DFT results

Within r²SCAN, K2BaNb2O7 (space group #139) is found to have a mean atomic volume of 15 Å³ per atom. Within r2SCAN+U, LiFeCr4O8 (space group #216) is found to have a mean atomic volume of 10 Å³ per atom. CsRbRuO4 (space group #11) was studied in r²SCAN, where its mean atomic volume equals 21 Å³ per atom. Rb8O5 (space group #12) was studied in r2SCAN+rVV10, where its mean atomic volume equals 28 Å³ per atom.